Simulation summary

Within rVV10, CS2 (P42/mnm) (at 0.5 GPa) is found to have a lowest optical-branch frequency at the BZ center (negative for an imaginary mode) of 65.22 cm-1. Within EAM (force field), FeCoNi2 (I4/mmm) is found to have a lowest optical-branch frequency at the BZ center (negative for an imaginary mode) of 189.9 cm-1. Within PET-MAD-S 1.6 (machine-learned potential), LiYCu4 (F-43m) is found to have a lowest optical-branch frequency at the BZ center (negative for an imaginary mode) of 123.1 cm-1. Within DFT-PBEsol, a sheet of GeSeTe is found to have a lowest optical-branch frequency at the BZ center (negative for an imaginary mode) of 74.89 cm-1. CO2 (Pbcn) (at 2 GPa) was studied in rVV10, where its lowest optical-branch frequency at the BZ center (negative for an imaginary mode) equals -33.76 cm-1. Within DFT-PBEsol, Cd2BeS2Se (Imm2) is found to have a lowest optical-branch frequency at the BZ center (negative for an imaginary mode) of 53.93 cm-1, a ⟨ε∞⟩ of 6.413 and a directionally averaged long-wavelength refractive index of 2.533. Within SOGGA, LiSnCl3 (Pm) is found to have a lowest optical-branch frequency at the BZ center (negative for an imaginary mode) of 42.52 cm-1, a ⟨ε∞⟩ of 3.525 and a directionally averaged long-wavelength refractive index of 1.878. Within r2SCAN+D3(BJ), C18H10Cl2N2O4 (P2_1/c) (at 3 GPa) is found to have a lowest optical-branch frequency at the BZ center (negative for an imaginary mode) of 52.50 cm-1. Within PET-OMAD-S (machine-learned potential), Pb3CdS2Se2 (R3m) is found to have a lowest optical-branch frequency at the BZ center (negative for an imaginary mode) of 38.03 cm-1. ZnMn4Se2Te3 (I-4m2) was studied in MACE-MPA-0 (machine-learned potential), where its lowest optical-branch frequency at the BZ center (negative for an imaginary mode) equals 36.26 cm-1. HgMgSeTe (Pmn2_1) was studied in SevenNet-l3i5 (machine-learned potential), where its lowest optical-branch frequency at the BZ center (negative for an imaginary mode) equals 15.94 cm-1. Within DFT-PBEsol, Mn4Co3Pt (P4/mmm) is found to have a lowest optical-branch frequency at the BZ center (negative for an imaginary mode) of 87.73 cm-1. Ta3Ru2 (R-3m) was studied in DFT-PBEsol, where its lowest optical-branch frequency at the BZ center (negative for an imaginary mode) equals 27.48 cm-1. Within DFT-PBEsol, Rb2KCu3P2 (R-3m) is found to have a lowest optical-branch frequency at the BZ center (negative for an imaginary mode) of 58.74 cm-1, a ⟨ε∞⟩ of 7.035, a lowest photon energy hν with α ≥ 10 μm⁻¹ of 1.770 eV, a reflectance R at λ = 589 nm of 35.17 %, a refractive index at 589 nm of 3.319 and an imaginary part of the refractive index at 589 nm of 1.351. Ba3Nb2TiO9 (P-3m1) was studied in DFT-PBEsol, where its lowest optical-branch frequency at the BZ center (negative for an imaginary mode) equals 103.7 cm-1. Within PET-OMat-S (machine-learned potential), ScHfZr6 (P-6m2) is found to have a lowest optical-branch frequency at the BZ center (negative for an imaginary mode) of 81.60 cm-1. WMoAuAl5 (Pmm2) was studied in DFT-HSE06, where its lowest optical-branch frequency at the BZ center (negative for an imaginary mode) equals 80.22 cm-1. Within HSE06+D3(BJ), C16H12N2O8PtS4 (P-1) (at 2 GPa) (remark: doubtful: the cell isn't fully relaxed) is found to have a lowest optical-branch frequency at the BZ center (negative for an imaginary mode) of 64.41 cm-1. Within PET-OMat-S (machine-learned potential), Hf2Nb3N4 (P-3m1) is found to have a lowest optical-branch frequency at the BZ center (negative for an imaginary mode) of 44.75 cm-1. Within DFT-PBEsol, CsCN (Pmmn) is found to have a lowest optical-branch frequency at the BZ center (negative for an imaginary mode) of 11.81 cm-1, a ⟨ε∞⟩ of 2.193 and a directionally averaged long-wavelength refractive index of 1.481. Within rVV10, Bi4Te2S (R-3m) is found to have a lowest optical-branch frequency at the BZ center (negative for an imaginary mode) of 24.46 cm-1. Within PET-MAD-S 1.6 (machine-learned potential), InCdGaF6 (P312) is found to have a lowest optical-branch frequency at the BZ center (negative for an imaginary mode) of 50.34 cm-1. Within PET-MAD-S 1.6+D3(BJ) (machine-learned potential), C14H8N2 (P2_1) (at 3 GPa) is found to have a lowest optical-branch frequency at the BZ center (negative for an imaginary mode) of 27.43 cm-1. Within DFT-PBEsol, Na5PO4Te (P4/nmm) is found to have a lowest optical-branch frequency at the BZ center (negative for an imaginary mode) of 28.12 cm-1, a ⟨ε∞⟩ of 2.988, a directionally averaged long-wavelength refractive index of 1.729 and a signed birefringence (nε − nω) of -0.013.